{"formula": "tetragonal niobium trialuminide", "sg": "I4/mmm, no. 139", "case": "0.2 at.% excess Nb, D022 structure", "xc": "r2SCAN + transition-state theory with r2SCAN vibrations", "remark": "this method missed its lab check on diffusion in compounds; leaves out a mechanism that could be faster; uses lower magnetic states in which it wasn't relaxed; a lower path may exist", "local Arrhenius slope −k_B ∂ln D/∂(1/T) at 300 °C for net-transport, non-tracer D of Nb along c [eV]": 2.93, "log₁₀ of the c-axis Nb diffusivity for net mass transport (not the tracer diffusivity) in cm²/s at 100 °C": -43.3, "log₁₀ of the c-axis Nb diffusivity for net mass transport (not the tracer diffusivity) in cm²/s at 300 °C": -29.5, "log₁₀ of the c-axis Nb diffusivity for net mass transport (not the tracer diffusivity) in cm²/s at 400 °C": -25.7, "D_0,c(Nb), net-transport diffusivity, not tracer [cm²/s]": 0.0002, "V_a of D_Nb parallel to the c-axis (net-transport diffusivity, not tracer) [atomic volumes]": 0.86}
{"formula": "hexagonal niobium disilicide", "sg": "P6222, no. 180", "case": "0.2 at.% excess Si", "xc": "r2SCAN + transition-state theory with r2SCAN vibrations", "remark": "this method missed its lab check on diffusion in compounds; a lower path may exist", "local Arrhenius slope −k_B ∂ln D/∂(1/T) at 300 °C for net-transport, non-tracer D of Nb along c [eV]": 3.98, "log₁₀ of the c-axis Nb diffusivity for net mass transport (not the tracer diffusivity) in cm²/s at 100 °C": -57.5, "log₁₀ of the c-axis Nb diffusivity for net mass transport (not the tracer diffusivity) in cm²/s at 300 °C": -38.6, "log₁₀ of the c-axis Nb diffusivity for net mass transport (not the tracer diffusivity) in cm²/s at 400 °C": -33.4, "D_0,c(Nb), net-transport diffusivity, not tracer [cm²/s]": 0.0002, "V_a of D_Nb parallel to the c-axis (net-transport diffusivity, not tracer) [atomic volumes]": 1.13}